Relaxed structures from a DFT study of interstitial Na in InAl3As4 (P-43m)

They can include metastable forms and reference structures, such as a clean host or a free molecule. Learned potentials proposed many of the starting structures, and made any amorphous part.

A periodic cell (Al18As24In6Na, charge +1), relaxed in r2SCAN:
49
Lattice="-5.7807 -5.7807 5.7807 -5.7807 5.7807 5.7807 -5.7807 0 -11.5614" pbc="T T T"
As -7.271 1.49 -7.288
Al -8.656 -2.793 -5.776
In -11.554 0.014 -5.777
In -5.756 0.014 -5.769
Al -8.657 2.822 -5.774
As -7.256 -1.479 -4.257
As -10.046 1.493 -4.258
As -10.095 -4.214 -4.223
Al -5.765 -2.879 -2.88
Al -8.641 0.015 -2.876
Al -2.885 0.003 -2.89
Al -11.507 2.945 -2.924
Al -11.594 -2.834 -2.84
Al -5.723 2.855 -2.839
As -7.255 -4.25 -1.478
As -10.007 -1.513 -1.507
As -4.265 -1.494 -1.506
As -7.269 1.507 -1.485
As -12.998 1.56 -1.539
As -10.038 4.278 -1.479
Al -8.643 -2.882 0.025
Na -14.443 0.011 0.012
In -11.433 0.011 0.017
In -5.768 -0.008 0.008
In -0.095 0.017 0.002
Al -8.642 2.897 0.012
As -10.032 -4.27 1.508
As -7.272 -1.493 1.52
As -1.525 -1.511 1.519
As -10.013 1.535 1.539
As -4.267 1.51 1.502
As -7.278 4.292 1.507
As -13.002 -1.539 1.559
Al -5.774 -2.878 2.895
Al -8.649 0.004 2.906
Al -2.895 0.014 2.889
Al -5.814 2.858 2.856
Al -14.432 0.021 2.981
As -4.313 4.245 4.238
As -7.302 -4.246 4.259
As -10.038 -1.49 4.287
As -4.278 -1.48 4.27
As -7.282 1.51 4.291
Al -8.674 -2.883 5.785
In -11.547 0 5.788
Al -8.673 2.899 5.771
As -7.278 -1.5 7.273
As -10.061 1.531 7.277
Al -8.664 0.021 8.598

A periodic cell (Al18As24In6Na, charge -1), relaxed in r2SCAN:
49
Lattice="-5.7807 -5.7807 5.7807 -5.7807 5.7807 5.7807 -5.7807 0 -11.5614" pbc="T T T"
As -7.285 -1.492 -10.011
As -7.321 1.515 -7.265
As -10.064 4.267 -7.274
Al -8.829 -2.782 -5.863
In -5.783 0.054 -5.78
Al -8.669 2.906 -5.744
As -10.093 -4.302 -4.282
As -7.28 -1.492 -4.288
As -10.066 1.516 -4.257
As -13.084 -1.48 -4.25
Al -11.601 -2.95 -2.907
Al -8.657 0.033 -2.902
Al -2.866 0.034 -2.869
Al -11.597 2.834 -2.854
Al -5.817 2.913 -2.89
Al -5.703 -2.771 -2.749
As -9.954 -1.654 -1.623
As -7.273 -4.298 -1.472
As -13.144 1.509 -1.472
As -7.306 1.516 -1.489
As -4.219 -1.409 -1.419
As -10.122 4.189 -1.429
In -11.334 -0.045 -0.233
Al -8.671 -2.942 0.02
In -5.803 0.033 0.044
Al -8.695 2.844 0.047
Na -12.98 1.402 1.411
As -10.076 -4.264 1.539
As -7.328 -1.48 1.503
As -13.038 -1.449 1.479
As -4.29 1.556 1.507
As -7.315 4.288 1.524
As -10.088 1.505 1.571
Al -5.811 -2.851 2.87
Al -8.682 -0.002 2.938
Al -2.913 0.042 2.863
Al -5.797 2.932 2.906
Al -14.581 -0.065 3.028
As -4.363 -1.399 4.217
As -7.273 -4.243 4.293
As -10.061 -1.511 4.281
As -7.309 1.541 4.29
Al -8.673 -2.847 5.789
In -11.55 -0.044 5.803
In -5.832 0.043 5.809
Al -8.659 2.926 5.823
In -5.805 5.746 5.762
As -10.078 1.522 7.285
Al -8.727 0.005 8.679

A periodic cell (Al18As24In6Na, charge +1), relaxed in r2SCAN:
49
Lattice="-5.7807 -5.7807 5.7807 -5.7807 5.7807 5.7807 -5.7807 0 -11.5614" pbc="T T T"
Al -8.684 -0.012 -8.652
As -7.312 1.505 -7.283
Al -8.732 -2.916 -5.807
In -5.832 -0.037 -5.814
Al -8.706 2.913 -5.819
As -10.163 1.567 -4.36
As -10.101 -4.287 -4.292
As -7.342 -1.527 -4.309
As -4.38 1.428 -4.226
Al -8.828 0.085 -3.025
Al -11.607 -2.91 -2.921
Al -2.923 -0.032 -2.877
Al -11.635 2.908 -2.903
Al -5.842 2.889 -2.884
As -7.33 -4.307 -1.517
As -10.114 -1.524 -1.53
As -4.333 -1.527 -1.507
As -13.114 1.502 -1.526
As -7.324 1.475 -1.511
As -10.095 4.263 -1.531
Na -7.255 -1.421 -1.431
In -11.633 -0.029 -0.041
In -0.043 -0.002 -0.008
Al -8.699 2.892 -0.035
Al -8.819 -3.018 0.077
In -5.661 0.136 0.134
As -10.043 1.429 1.419
As -13.11 -1.517 1.494
As -7.308 -1.517 1.471
As -1.563 -1.498 1.482
As -7.331 4.273 1.484
As -4.222 1.603 1.588
Al -11.519 2.766 2.766
Al -5.817 -2.911 2.871
Al -14.504 -0.011 2.861
Al -8.694 -0.031 2.876
Al -5.837 2.926 2.908
As -7.338 1.502 4.247
As -7.326 -4.286 4.263
As -10.095 -1.516 4.258
As -4.319 -1.515 4.253
In -5.837 -0.014 5.731
Al -8.673 -2.862 5.754
In -11.588 -0.014 5.772
Al -8.718 2.871 5.773
As -7.308 -1.492 7.273
As -10.097 1.495 7.269
Al -8.712 0.002 8.646
As -10.095 -1.479 10.044

A periodic cell (Al18As24In6Na, charge +1), relaxed in r2SCAN with forces of up to 0.10 eV/Å left:
49
Lattice="-5.7807 -5.7807 5.7807 -5.7807 5.7807 5.7807 -5.7807 0 -11.5614" pbc="T T T"
As -7.219 1.422 -7.368
As -10.042 -1.522 -7.298
Al -8.553 2.76 -5.886
Al -8.675 -2.897 -5.775
In -5.76 -0.042 -5.787
Na -10.142 4.352 -4.387
As -10.055 -4.31 -4.298
As -7.277 -1.522 -4.285
As -10.046 1.467 -4.291
Al -11.536 -2.896 -2.921
Al -8.65 -0.017 -2.894
Al -2.911 -0.021 -2.941
Al -5.77 2.865 -2.89
Al -11.64 2.759 -2.795
As -10.044 -1.521 -1.526
As -4.25 -1.506 -1.512
As -13.116 1.422 -1.452
As -7.275 1.491 -1.517
As -10.03 4.245 -1.507
As -7.213 -4.221 -1.45
Al -8.671 -2.874 0.007
In -11.524 -0.035 0.007
In -5.769 -0.004 -0.028
Al -8.642 2.863 -0.002
As -10.065 -4.283 1.472
As -13.044 -1.528 1.5
As -7.277 -1.484 1.482
As -10.046 1.495 1.495
As -4.268 1.491 1.487
As -7.27 4.265 1.495
Al -5.759 -2.863 2.84
Al -2.894 -0.04 2.846
Al -8.662 -0.004 2.881
Al -11.524 2.902 2.874
Al -5.778 2.863 2.879
Al -14.329 0.079 2.989
As -7.376 -4.183 4.16
As -10.063 -1.5 4.255
As -7.278 1.487 4.262
As -4.283 4.252 4.275
In -5.927 -5.645 5.603
Al -8.701 -2.867 5.778
In -11.532 -0.018 5.795
In -5.781 -0.021 5.752
Al -8.655 2.867 5.759
As -7.276 -1.519 7.271
As -10.035 1.498 7.283
As -7.26 4.257 7.253
Al -8.681 -0.039 8.653

A periodic cell (Al36As48In12Na, charge +1), relaxed in r2SCAN:
97
Lattice="5.7807 11.5614 5.7807 5.7807 5.7807 -11.5614 -5.7807 11.5614 -5.7807" pbc="T T T"
As 1.464 18.894 -15.79
Al -0.001 14.452 -14.447
Al 2.892 17.339 -14.357
As 4.26 13.073 -13.072
As 4.279 18.873 -13.052
As 4.258 24.631 -13.061
As 1.492 15.824 -13.04
In 0.001 11.578 -11.576
In 5.779 11.582 -11.557
In 5.77 23.12 -11.561
Al 2.898 14.449 -11.548
In 0.001 17.359 -11.549
In 5.786 17.35 -11.548
Al 2.885 20.242 -11.542
As 4.276 10.063 -10.073
As 1.517 13.059 -10.056
As -1.509 15.84 -10.062
As 4.281 15.84 -10.057
As 4.276 21.622 -10.051
As 1.512 18.851 -10.043
As 7.279 24.615 -10.037
Al 0.004 8.671 -8.674
Al 2.904 11.56 -8.676
Al 8.662 11.564 -8.662
Al 0.047 14.496 -8.712
Al 5.782 14.454 -8.671
Al 2.899 17.341 -8.67
Al 8.656 17.334 -8.677
Al 5.781 20.237 -8.67
Al 2.888 23.119 -8.669
Al 8.673 23.108 -8.665
Al 5.738 8.713 -8.628
As 4.263 7.28 -7.286
As 1.529 10.042 -7.298
As 7.285 10.06 -7.274
As -1.468 13.119 -7.336
As 4.271 13.073 -7.294
As 1.515 15.846 -7.276
As 7.28 15.839 -7.283
As 4.272 18.856 -7.298
As 10.023 18.875 -7.314
As 1.502 21.62 -7.285
As 7.28 21.621 -7.283
As 4.264 24.639 -7.296
Al 2.891 2.898 -5.789
In 0.002 5.781 -5.779
Al 2.902 8.667 -5.772
Na -2.892 11.564 -5.781
In 0.117 11.575 -5.78
In 5.778 11.576 -5.774
Al 8.652 14.448 -5.777
Al -2.888 14.549 -5.777
Al 2.909 14.461 -5.782
In 0.007 17.362 -5.791
In 5.779 17.354 -5.788
In 11.442 17.353 -5.782
Al 2.888 20.23 -5.794
Al 8.655 20.24 -5.777
As 1.516 7.284 -4.278
As 4.281 10.059 -4.278
As 7.286 13.069 -4.263
As 4.288 15.842 -4.281
As 10.034 15.823 -4.26
As -1.487 15.863 -4.262
As 1.522 18.85 -4.272
As 7.288 18.851 -4.272
As 4.294 21.604 -4.302
As -1.45 10.019 -4.235
As 1.538 13.091 -4.249
Al 2.893 23.116 -2.984
Al 2.897 5.783 -2.894
Al 5.782 8.673 -2.889
Al 2.907 11.554 -2.88
Al 0.006 14.46 -2.883
Al 5.781 14.455 -2.889
Al 2.891 17.326 -2.896
Al 8.655 17.34 -2.885
Al -0.045 20.192 -2.932
Al 0.046 8.632 -2.846
As 1.491 4.295 -1.518
As 4.266 7.296 -1.513
As 1.51 10.068 -1.493
As 4.269 13.081 -1.51
As 1.504 15.841 -1.498
As 7.28 15.839 -1.501
As 4.279 18.839 -1.527
As 1.453 21.578 -1.546
Al 2.89 8.672 0.003
In 5.775 11.567 -0.014
Al 2.89 14.454 0.003
Al 2.89 20.146 0.003
As 1.511 7.292 1.511
As 4.272 10.068 1.494
As 1.51 13.077 1.511
As 7.279 13.084 1.493
As 4.276 15.841 1.5
Al 5.777 14.459 2.883

A periodic cell (Al18As24In6Na, charge +1), relaxed in r2SCAN with forces of up to 0.14 eV/Å left:
49
Lattice="-5.7807 -5.7807 5.7807 -5.7807 5.7807 5.7807 -5.7807 0 -11.5614" pbc="T T T"
As -7.28 -1.503 -10.042
As -7.292 1.514 -7.283
Al -8.796 -2.779 -5.883
In -5.787 0.029 -5.774
Al -8.675 2.901 -5.777
As -10.066 -4.302 -4.293
As -7.277 -1.505 -4.284
As -10.059 1.513 -4.275
Al -11.588 -2.923 -2.933
Al -8.646 0.023 -2.92
Al -2.861 0.031 -2.899
Al -11.595 2.858 -2.89
Al -5.678 -2.78 -2.764
As -9.944 -1.626 -1.627
As -7.268 -4.302 -1.496
As -13.078 1.479 -1.48
As -7.291 1.514 -1.508
As -4.204 -1.425 -1.428
As -10.125 4.189 -1.427
In -11.406 -0.167 -0.16
Al -8.642 -2.927 0.017
In -5.798 0.035 0.025
Al -8.66 2.86 0.042
Na -12.969 1.42 1.414
As -10.061 -4.268 1.515
As -13.06 -1.487 1.499
As -7.299 -1.498 1.496
As -10.081 1.48 1.511
As -4.276 1.531 1.503
As -7.288 4.274 1.514
Al -11.566 -2.878 2.895
Al -5.803 -2.897 2.862
Al -8.682 -0.008 2.901
Al -2.88 0.033 2.863
Al -5.785 2.891 2.896
Al -14.568 -0.111 3.005
As -4.349 -1.422 4.201
As -7.272 -4.264 4.281
As -10.051 -1.516 4.275
As -7.308 1.517 4.266
As -4.275 4.261 4.27
Al -8.669 -2.886 5.776
In -11.54 -0.027 5.793
In -5.816 0.035 5.792
Al -8.655 2.879 5.812
In -5.786 5.753 5.755
As -7.293 -1.5 7.283
As -10.057 1.5 7.293
Al -8.684 -0.01 8.677

A periodic cell (Al18As24In6Na, charge +1), relaxed in HSE06:
49
Lattice="-5.7807 -5.7807 5.7807 -5.7807 5.7807 5.7807 -5.7807 0 -11.5614" pbc="T T T"
As -7.267 1.486 -7.281
Al -8.656 -2.792 -5.774
In -11.553 0.011 -5.779
In -5.754 0.011 -5.771
Al -8.657 2.823 -5.773
As -7.253 -1.473 -4.26
As -10.051 1.489 -4.263
As -10.101 -4.218 -4.228
Al -5.766 -2.879 -2.88
Al -8.642 0.017 -2.876
Al -2.885 0.005 -2.889
Al -11.509 2.945 -2.924
Al -11.595 -2.834 -2.84
Al -5.724 2.855 -2.839
As -7.251 -4.254 -1.472
As -10.009 -1.511 -1.505
As -4.267 -1.491 -1.504
As -7.265 1.503 -1.478
As -12.994 1.556 -1.532
As -10.039 4.28 -1.477
Al -8.643 -2.882 0.027
Na -14.443 0.011 0.012
In -11.432 0.008 0.015
In -5.766 -0.011 0.006
In -0.093 0.014 0
Al -8.642 2.898 0.014
As -10.038 -4.274 1.503
As -7.269 -1.487 1.517
As -1.522 -1.505 1.516
As -10.019 1.531 1.534
As -4.273 1.506 1.497
As -7.275 4.298 1.504
As -12.998 -1.533 1.556
Al -5.775 -2.878 2.895
Al -8.649 0.006 2.907
Al -2.895 0.016 2.889
Al -5.815 2.857 2.856
Al -14.433 0.024 2.981
As -4.314 4.247 4.24
As -7.298 -4.25 4.265
As -10.039 -1.487 4.289
As -4.28 -1.478 4.272
As -7.278 1.506 4.297
Al -8.674 -2.882 5.786
In -11.545 -0.003 5.786
Al -8.674 2.9 5.773
As -7.274 -1.494 7.27
As -10.066 1.527 7.272
Al -8.664 0.024 8.599

A periodic cell (Al18As24In6Na, net moment 1 μB), relaxed in HSE06:
49
Lattice="-5.7807 -5.7807 5.7807 -5.7807 5.7807 5.7807 -5.7807 0 -11.5614" pbc="T T T"
As -7.289 -1.499 -10.035
As -10.047 -1.474 -7.284
As -7.272 1.481 -7.282
Al -8.66 -2.818 -5.772
In -5.751 0.022 -5.766
Al -8.66 2.795 -5.771
As -13.049 -1.486 -4.274
As -7.266 -1.474 -4.266
As -10.044 1.479 -4.254
As -10.095 -4.231 -4.221
Al -5.77 -2.865 -2.888
Al -8.631 0.023 -2.861
Al -2.887 -0.011 -2.891
Al -11.509 2.917 -2.922
Al -11.595 -2.864 -2.846
Al -5.728 2.867 -2.847
As -7.244 -4.241 -1.468
As -10.026 -1.506 -1.516
As -4.258 -1.503 -1.504
As -7.257 1.515 -1.473
As -13.002 1.552 -1.536
As -10.044 4.288 -1.496
Al -8.654 -2.866 0.016
Na -14.441 0.004 0.011
In -11.434 0.024 0.02
In -5.768 -0.034 0.005
In -0.097 0.034 -0.008
Al -8.653 2.913 0.002
As -10.027 -4.265 1.511
As -13.006 -1.54 1.55
As -7.274 -1.499 1.526
As -10.01 1.54 1.541
As -4.278 1.511 1.488
As -7.281 4.283 1.512
Al -5.765 -2.872 2.905
Al -8.655 -0.011 2.904
Al -2.901 0.029 2.878
Al -5.806 2.861 2.864
Al -14.415 0.033 2.986
As -4.304 4.24 4.245
As -7.31 -4.242 4.253
As -10.032 -1.501 4.291
As -7.293 1.513 4.282
Al -8.66 -2.874 5.799
In -11.548 -0.026 5.786
In -5.778 0.03 5.775
Al -8.66 2.909 5.784
As -10.072 1.536 7.264
Al -8.677 0.039 8.594

A periodic cell (Al18As24In6Na, charge -1), relaxed in HSE06:
49
Lattice="-5.7807 -5.7807 5.7807 -5.7807 5.7807 5.7807 -5.7807 0 -11.5614" pbc="T T T"
As -7.276 -1.495 -10.006
As -7.331 1.507 -7.27
As -10.05 4.265 -7.264
Al -8.827 -2.781 -5.864
In -5.784 0.068 -5.772
Al -8.659 2.901 -5.736
As -10.09 -4.304 -4.287
As -7.285 -1.488 -4.286
As -10.073 1.51 -4.266
As -13.076 -1.489 -4.236
Al -11.595 -2.963 -2.901
Al -8.652 0.05 -2.902
Al -2.853 0.03 -2.871
Al -11.596 2.822 -2.852
Al -5.826 2.912 -2.901
Al -5.704 -2.764 -2.749
As -9.942 -1.651 -1.635
As -7.267 -4.298 -1.476
As -13.142 1.498 -1.468
As -7.295 1.518 -1.48
As -4.211 -1.409 -1.419
As -10.136 4.196 -1.425
In -11.329 -0.042 -0.232
Al -8.673 -2.951 0.016
Al -8.706 2.836 0.042
In -5.802 0.023 0.052
Na -12.978 1.411 1.413
As -7.339 -1.489 1.504
As -13.037 -1.433 1.474
As -4.294 1.566 1.506
As -7.32 4.274 1.513
As -10.068 -4.265 1.55
As -10.093 1.5 1.575
Al -5.816 -2.851 2.869
Al -8.681 -0.006 2.941
Al -2.917 0.041 2.852
Al -5.794 2.945 2.907
Al -14.582 -0.062 3.03
As -4.365 -1.399 4.215
As -7.283 -4.233 4.297
As -10.072 -1.517 4.272
As -7.31 1.551 4.281
Al -8.674 -2.833 5.794
In -11.547 -0.047 5.809
In -5.843 0.039 5.804
Al -8.654 2.929 5.828
In -5.811 5.747 5.757
As -10.077 1.529 7.286
Al -8.728 0.003 8.674

A periodic cell (Al18As24In6Na, charge +1), relaxed in DD-RSH-CAM:
49
Lattice="-5.7807 -5.7807 5.7807 -5.7807 5.7807 5.7807 -5.7807 0 -11.5614" pbc="T T T"
As -7.271 1.49 -7.288
Al -8.656 -2.793 -5.776
In -11.554 0.014 -5.777
In -5.756 0.014 -5.769
Al -8.657 2.822 -5.774
As -7.256 -1.479 -4.257
As -10.046 1.493 -4.258
As -10.095 -4.214 -4.223
Al -5.765 -2.879 -2.88
Al -8.641 0.015 -2.876
Al -2.885 0.003 -2.89
Al -11.507 2.945 -2.924
Al -11.594 -2.834 -2.84
Al -5.723 2.855 -2.839
As -7.255 -4.25 -1.478
As -10.007 -1.513 -1.507
As -4.265 -1.494 -1.506
As -7.269 1.507 -1.485
As -12.998 1.56 -1.539
As -10.038 4.278 -1.479
Al -8.643 -2.882 0.025
Na -14.443 0.011 0.012
In -11.433 0.011 0.017
In -5.768 -0.008 0.008
In -0.095 0.017 0.002
Al -8.642 2.897 0.012
As -10.032 -4.27 1.508
As -7.272 -1.493 1.52
As -1.525 -1.511 1.519
As -10.013 1.535 1.539
As -4.267 1.51 1.502
As -7.278 4.292 1.507
As -13.002 -1.539 1.559
Al -5.774 -2.878 2.895
Al -8.649 0.004 2.906
Al -2.895 0.014 2.889
Al -5.814 2.858 2.856
Al -14.432 0.021 2.981
As -4.313 4.245 4.238
As -7.302 -4.246 4.259
As -10.038 -1.49 4.287
As -4.278 -1.48 4.27
As -7.282 1.51 4.291
Al -8.674 -2.883 5.785
In -11.547 0 5.788
Al -8.673 2.899 5.771
As -7.278 -1.5 7.273
As -10.061 1.531 7.277
Al -8.664 0.021 8.598

A periodic cell (Al18As24In6Na, net moment 1 μB), relaxed in DD-RSH-CAM:
49
Lattice="-5.7807 -5.7807 5.7807 -5.7807 5.7807 5.7807 -5.7807 0 -11.5614" pbc="T T T"
As -7.29 -1.503 -10.033
As -10.046 -1.477 -7.284
As -7.274 1.481 -7.284
Al -8.659 -2.82 -5.772
In -5.751 0.024 -5.767
Al -8.659 2.797 -5.77
As -13.05 -1.488 -4.273
As -7.266 -1.474 -4.265
As -10.045 1.48 -4.255
As -10.096 -4.231 -4.222
Al -5.771 -2.867 -2.889
Al -8.632 0.024 -2.862
Al -2.885 -0.011 -2.889
Al -11.508 2.917 -2.92
Al -11.594 -2.865 -2.845
Al -5.728 2.865 -2.848
As -7.245 -4.242 -1.469
As -10.024 -1.507 -1.517
As -4.259 -1.503 -1.506
As -7.258 1.515 -1.474
As -13.004 1.551 -1.537
As -10.043 4.288 -1.496
Al -8.654 -2.868 0.016
Na -14.441 0.004 0.011
In -11.433 0.027 0.019
In -5.767 -0.032 0.006
In -0.098 0.03 -0.008
Al -8.654 2.911 0.002
As -10.025 -4.266 1.512
As -13.006 -1.54 1.549
As -7.276 -1.498 1.525
As -10.008 1.54 1.543
As -4.277 1.514 1.49
As -7.282 4.284 1.511
Al -5.766 -2.869 2.904
Al -8.654 -0.01 2.907
Al -2.902 0.027 2.878
Al -5.807 2.865 2.864
Al -14.415 0.034 2.983
As -4.304 4.239 4.245
As -7.309 -4.241 4.254
As -10.033 -1.501 4.289
As -7.291 1.514 4.283
Al -8.661 -2.872 5.797
In -11.547 -0.024 5.787
In -5.778 0.026 5.776
Al -8.66 2.911 5.782
As -10.07 1.539 7.266
Al -8.678 0.036 8.595

A periodic cell (Al18As24In6Na, charge -1), relaxed in DD-RSH-CAM:
49
Lattice="-5.7807 -5.7807 5.7807 -5.7807 5.7807 5.7807 -5.7807 0 -11.5614" pbc="T T T"
As -7.277 -1.495 -10.005
As -7.331 1.507 -7.27
As -10.049 4.265 -7.264
Al -8.826 -2.782 -5.863
In -5.784 0.067 -5.773
Al -8.659 2.901 -5.736
As -10.089 -4.304 -4.287
As -7.284 -1.49 -4.287
As -10.072 1.512 -4.265
As -13.077 -1.488 -4.236
Al -11.597 -2.962 -2.901
Al -8.65 0.049 -2.903
Al -2.853 0.03 -2.871
Al -11.598 2.822 -2.852
Al -5.826 2.912 -2.902
Al -5.705 -2.765 -2.75
As -9.941 -1.651 -1.636
As -7.268 -4.297 -1.477
As -13.139 1.495 -1.465
As -7.296 1.519 -1.482
As -4.211 -1.41 -1.42
As -10.135 4.193 -1.425
In -11.332 -0.047 -0.229
Al -8.673 -2.951 0.017
Al -8.704 2.836 0.043
In -5.802 0.025 0.052
Na -12.98 1.412 1.415
As -7.34 -1.488 1.503
As -13.038 -1.431 1.475
As -4.293 1.567 1.506
As -7.321 4.275 1.514
As -10.068 -4.266 1.551
As -10.095 1.498 1.572
Al -5.817 -2.85 2.868
Al -8.682 -0.006 2.94
Al -2.917 0.041 2.852
Al -5.793 2.945 2.907
Al -14.581 -0.063 3.03
As -4.364 -1.401 4.215
As -7.283 -4.231 4.297
As -10.073 -1.517 4.271
As -7.311 1.551 4.279
Al -8.675 -2.832 5.793
In -11.546 -0.045 5.81
In -5.843 0.04 5.804
Al -8.653 2.929 5.828
In -5.812 5.748 5.756
As -10.075 1.531 7.288
Al -8.727 0.003 8.675
